DFT results

r2SCAN+rVV10 run on 1T-TiS₂, (0001) surface, outermost layer S, subsurface Ti, from the bulk band edges finished: E_vac − E_CBM = 5.95 eV